First-principles data

## Ra2N (R-3m)
optB86b-vdW results
volume: 37.0 Å³/atom

## Li4H (R-3m)
r2SCAN results
energy of formation: -0.14 eV/atom